DFT results

Formula	Symmetry	System	Functional	Result
ZnAlON	Pmn21	Be on Al's site	r²SCAN, against HSE06's band edges	defect acceptor level above the valence band edge 1.68 eV; depth ΔE of the deepest defect level from the closer of Ec and Ev 1.68 eV
rhombohedral Al6Ge5	R-3c, #167	-	DFT-r2SCAN	magnetic moment 0.00 μ_B/atom